Simulation summary

Task: estimate the DFT-r2SCAN result for Mg_Si-Be_Si in 4H-silicon carbide (hexagonal–hexagonal Si site pair, spin magnetic moment 1 μB at charge -1 and 0 μB at charge -2, in a higher-lying local minimum at charge -2) (remark: the spin is unsure; from an extrapolated curve; such barriers missed their lab check, and real ones can be far lower).
Answer: classical activation energy for electron capture at charge -1, from the CC diagram 2.48 eV

Q: What does DFT-r2SCAN give for Mg on Si's site next to Ti on Si's site in β-Si3N4 [P63/m] (net spin 1 μB at charge +1 and 0 μB at charge 0) (remark: the spin is unsure; one charge would lose its carrier to a band; depends on the cell's size; such barriers missed their lab check, and real ones can be far lower)?
A: The E_b,p (classical, CC diagram, q = 0 before capture) is 0.14 eV and the Marcus barrier for hole capture in charge state 0 is 0.14 eV.

Q: What does DFT-HSE06 give for Pd on Ga's site in beta-Ga2O3 [C2/m] (on the Ga site with 6 O neighbours at a mean 2.00 Å, net spin 1 μB at charge 0 and 2 μB at charge -1) (remark: the host also self-traps holes; from an extrapolated curve; such barriers missed their lab check, and real ones can be far lower)?
A: The E_b,p (classical, CC diagram, q = -1 before capture) is 0.84 eV.